formula, case, method, remark, result
Si30C10O55H30 supercell representing OSG (SiCOH) with 1 terminal methyl per 3 Si, "one H2O molecule, most favorable site in one cell, center to nearest glass atom 2.73 Å before insertion, shortest contact after insertion 2.15 Å for H–O, no thermal motion", r²SCAN+rVV10, the glass is a bond-switching model, net charge of the molecule from Bader analysis -0.02 e; greatest distance between bonded atoms of the molecule 0.970 angstrom; largest single-atom displacement of the glass network 0.40 angstrom; distortion energy of the glass matrix 0.04 eV
P-doped amorphous SiO2 (PSG) with eight Si atoms for every P atom (simulation cell Si32P4O74), "one NO molecule, transition state at the bottleneck of one cell, in a ring of 9 Si, 1 P and 10 O atoms, centered 1.48 Å from the nearest atom of the unperturbed glass, shortest contact N–O 2.53 Å", r²SCAN+rVV10, the glass is a bond-switching model; the search can miss sites where the gas takes an electron or reacts, net charge of the molecule from Bader analysis -0.04 e; molecular spin moment ratio μ_mol/μ_free 0.96; molecular bond distance d_mol 1.163 angstrom; largest single-atom displacement of the glass network 1.61 angstrom; distortion energy of the glass matrix 0.51 eV
amorphous silicon oxycarbide with 9% C and no H (modelled as Si42C10O64), "one HCl molecule, at one cell's lowest site, centred 3.26 Å from the nearest atom of the undisturbed glass, closest contact H to O 2.03 Å, at rest", r²SCAN+rVV10, "the glass is a bond-switching model; for the intact gas, which may also react with the glass", net charge of the molecule from Bader analysis 0.00 e; molecular bond distance d_mol 1.291 angstrom; largest single-atom displacement of the glass network 0.03 angstrom; distortion energy of the glass matrix 0.02 eV
"amorphous H12Si108 (a-Si:H, 10 at.% H)", "one CO molecule, most favorable site in one cell, center to nearest glass atom 2.5 Å before insertion, shortest contact after insertion 2.53 Å for O–H, no thermal motion", r²SCAN+rVV10, "a learned potential made the glass; for the intact gas, which may also react with the glass", net charge of the molecule from Bader analysis -0.07 e; molecular bond distance d_mol 1.138 angstrom; largest single-atom displacement of the glass network 0.14 angstrom; distortion energy of the glass matrix 0.02 eV
amorphous SiO2, "one HCl molecule, at one cell's lowest site, centred 3.03 Å from the nearest atom of the undisturbed glass, closest contact H to O 1.90 Å, at rest", r²SCAN+rVV10, a learned potential made the glass, net charge of the molecule from Bader analysis -0.01 e; molecular bond distance d_mol 1.295 angstrom; largest single-atom displacement of the glass network 0.09 angstrom; distortion energy of the glass matrix 0.04 eV
organosilicate glass (SiCOH) with one methyl group to each Si (modelled as Si22C22O33H66), "one HCl molecule, at one cell's bottleneck, centred 1.96 Å from the nearest atom of the undisturbed glass, closest contact H to O 1.68 Å, at the transition state", r²SCAN+rVV10, "the glass is a bond-switching model; one of the path's saddles is unconfirmed, so the barrier may be too low; a lower path may be missing", net charge of the molecule from Bader analysis -0.03 e; molecular bond distance d_mol 1.318 angstrom; largest single-atom displacement of the glass network 1.05 angstrom; distortion energy of the glass matrix 0.38 eV
hydrogenated amorphous carbon (a-C:H) with 36% H (modelled as C96H54), "one H2 molecule, at one cell's bottleneck, in a ring of 21 C atoms, centred 1.46 Å from the nearest atom of the undisturbed glass, closest contact H to H 1.82 Å, at the transition state", r²SCAN+rVV10, the glass is a bond-switching model, net charge of the molecule from Bader analysis -0.01 e; molecular bond distance d_mol 0.739 angstrom; largest single-atom displacement of the glass network 0.44 angstrom; distortion energy of the glass matrix 0.19 eV
amorphous Si4O5N2, "one NH3 molecule, at one cell's lowest site, centred 2.41 Å from the nearest atom of the undisturbed glass, closest contact H to O 1.53 Å, at rest", r²SCAN+rVV10, a learned potential made the glass; bonds of the glass change, net charge of the molecule from Bader analysis 0.01 e; greatest distance between bonded atoms of the molecule 1.050 angstrom; largest single-atom displacement of the glass network 0.93 angstrom; distortion energy of the glass matrix 1.99 eV